Simulation summary

monoclinic ordered Hf$_{0.25}$Zr$_{0.5}$Ti$_{0.25}$Te$_{2}$ [P2/m], 2D slab, 1 ML
functional: vdW-DF-C09
remark: doubtful: it includes the strain energy of another functional's geometry
formation energy from the elements: -0.71 eV atom⁻¹

orthorhombic La$_{2}$FeNiGe$_{4}$ [Amm2]
functional: r²SCAN+rVV10
density of states within about 0.4 eV of the Fermi energy: 0.503 states/eV per atom
spin polarization near the Fermi level: -22.27 %
highest spin moment of any atom: 2.460 μ_B

ordered SnS$_{1.2}$Se$_{0.8}$, substitutional chlorine on the sulfur site (Cl$_{\mathrm{S}}$) (site 2 of 3) in a sheet, 1 of 12 replaced
functional: GGA-PBEsol
remark: doubtful
electron work function: 5.11 eV

monoclinic K$_{4}$AuCuAs$_{2}$ [C2/m], substitutional mercury on the gold site (Hg$_{\mathrm{Au}}$), 1 of 4 replaced
functional: HSE
remark: doubtful: the moment doesn't fit the electron count, so bands are partly filled on this k-mesh
calculated largest eigenvalue gap in the neighborhood of the Fermi level: 1.311 eV
calculated occupied-unoccupied gap: 0.000 eV
total magnetization of the cell: 0.749 μ_B
highest spin moment of any atom: 0.079 μ_B

rhombohedral ordered Cd$_{0.5}$Zn$_{0.5}$Te [R3m], neutral vacant tellurium site (Va$_{\mathrm{Te}}$) (site 5 of 8), 48-atom supercell, referenced to the pure elements
functional: GGA-PBEsol
formation enthalpy: 2.39 eV

MgCdSTe [R3m], (11-20) surface, 10.8 Å film
functional: optB86b-vdW
calculated minimum direct energy gap: 1.391 eV

Ca2SnTe3 [P-3m1], (11-20) surface, 11.1 Å film
functional: DFT-LDA
electron affinity: 3.61 eV

Sc6ZnTe2 [P-62m], (10-10) surface, 6.7 Å film
functional: HISS
remark: doubtful: it includes the strain energy of another functional's geometry
surface energy γ: 0.86 J m⁻²

TaVPt6 [P4/mmm], neutral V-on-Ta antisite, 32-atom cell
functional: r²SCAN
density of states within about 0.4 eV of the Fermi energy: 0.590 states/eV per atom
spin polarization near the Fermi level: 57.31 %
highest spin moment of any atom: 1.998 μ_B

EuAgSeF, (101) surface slab, ≈11 Å thick, Se → S substitution at the outermost Se sites
functional: HSE
magnetic moment: 1.75 Bohr magnetons per atom

cubic Lu$_{3}$Au$_{3}$Sb$_{4}$ [I-43d], substitutional phosphorus on the antimony site (P$_{\mathrm{Sb}}$), 1 of 16 replaced
functional: HSE
substitutional energy: 0.37 eV

FrNa$_{2}$Bi, (010) surface slab, ~8 Å thick, indexed on the ordered crystal's axes, outermost Na replaced by Li
functional: HSE
calculated VBM–CBM gap: 0.85 eV

monoclinic Zr$_{2}$PtSi$_{2}$ [C2/m], substitutional hafnium on the zirconium site (Hf$_{\mathrm{Zr}}$), 1 of 14 replaced
functional: r²SCAN
density of states within about 0.4 eV of the Fermi energy: 0.504 states/eV per atom

cubic titanium carbide, substitutional rhenium on the titanium site (Re$_{\mathrm{Ti}}$), Re doping level: 3.7%
functional: rev-vdW-DF2
density of states within about 0.4 eV of the Fermi energy: 0.217 states/eV per atom

monoclinic Zr$_{3}$MoHf$_{2}$Ta$_{2}$C$_{4}$N$_{4}$ [C2/m]
functional: PET-MAD-S 1.6 (machine-learned potential)
Debye temperature from elastic constants: 534.0 K

cubic Ca$_{2}$Rh (111) [Fm-3m], 7.9 Å thick
functional: optB86b-vdW
remark: doubtful: it includes the strain energy of another functional's geometry
surface energy γ: 0.69 J m⁻²

tetragonal Y$_{5}$RuIr$_{4}$ (110) [P4/mmm], 7.2 Å thick
functional: r²SCAN
avg. NN distance r$_{NN}$: 2.887 Å
slab thickness between the outermost nuclei: 4.967 Å
shortest interatomic distance: 2.823 Å

rhombohedral Hf$_{3}$ZrN$_{3}$ (11-20) [R3m], 6.4 Å thick
functional: GGA-PBEsol
density of states within about 0.2 eV of the Fermi energy: 0.606 states/eV per atom

triclinic ordered Mg$_{0.375}$Zn$_{0.5}$Cd$_{0.125}$S$_{0.25}$Se$_{0.25}$Te$_{0.5}$ [P1]
functional: HSE
calculated VBM–CBM gap: 2.49 eV

NbMoSn4 [I4/mcm], Sb substituting for Sn, 1 in 16
functional: HSE
density of states within about 0.4 eV of the Fermi energy: 0.432 states/eV per atom

orthorhombic BaPb$_{4}$Te$_{2}$S$_{3}$ [Imm2]
functional: GGA-PBEsol
remark: doubtful: the cell and its end members may not have kept one structure
energy relative to the composition-weighted average of BaPb$_{4}$Te$_{5}$ and BaPb$_{4}$S$_{5}$ in their Immm forms: 39.97 meV per atom

monoclinic Cu$_{5}$Si (pentacopper silicide) [Cm], neutral silicon-on-copper antisite (Si$_{\mathrm{Cu}}$) (site 3 of 5), 36 atoms per supercell
functional: HISS
density of states within about 0.4 eV of the Fermi energy: 0.201 states/eV per atom

tetragonal ordered LaPt$_{2}$Ga$_{1.5}$Al$_{0.5}$ [P-4m2], neutral platinum-on-gallium antisite (Pt$_{\mathrm{Ga}}$) (4-fold site), 30-atom supercell, referenced to the pure elements
functional: HSE
remark: doubtful: it includes the strain energy of another functional's geometry
formation enthalpy: 0.52 eV

Ba2BiNbO6 [C2/c], Zr substituting for Bi, 1 in 4
functional: MACE-MPA-0+D3(BJ) (machine-learned potential)
substitutional energy: -5.91 eV